rhombohedral Ag3LuS6Sb2 in R3, #146
functional: r²SCAN+rVV10
total magnetic moment per atom: 0.00 Bohr magnetons per atom

monoclinic magnesium gallium selenide in P2/m, #10
functional: rev-vdW-DF2
crystallographic density Dx: 4.60 g/cc
E_hull (compound itself excluded from the hull): 53 meV/atom